Calculated properties

crystal & space group & theory & result \\
\hline
AlGa$_3$La$_2$Rh$_4$ & P$\bar{4}$m2 & r2SCAN meta-GGA & rigidity modulus 34.1 GPa; elastic modulus 93.8 GPa; Poisson's ratio (μ) 0.37; density ρ 8.17 g/cm³; bulk modulus under hydrostatic loading 124 GPa; Ranganathan–Ostoja-Starzewski anisotropy index 0.05 \\
Y8CoGa3 & P63mc & r2SCAN meta-GGA & D(E$_F$) 0.059 per eV per atom \\